Computed values

According to HSEsol, the tetragonal CoSrSi(100) surface (P4/nmm, tetragonal) (film thickness 9.7 Å) has an electronic density of states near the Fermi level (within about 0.2 eV) of 0.535 states/eV per atom. At the DFT-r2SCAN level, trigonal In<sub>2</sub>AuPd (P-3m1, trigonal) shows an electronic density of states near the Fermi level (within about 0.2 eV) of 0.403 states/eV per atom and a mean Fermi velocity ⟨v<sub>F</sub>⟩ of 9.524 10⁵ m/s. At the DFT-HSE06 level, orthorhombic Al<sub>2</sub>CoY (Cmcm, orthorhombic) shows an electronic density of states near the Fermi level (within about 0.2 eV) of 0.560 states/eV per atom. According to DFT-HSE06, hexagonal PtY<sub>3</sub>Mg<sub>3</sub>Si<sub>2</sub> (P-62m, hexagonal) has an electronic density of states near the Fermi level (within about 0.2 eV) of 0.245 states/eV per atom.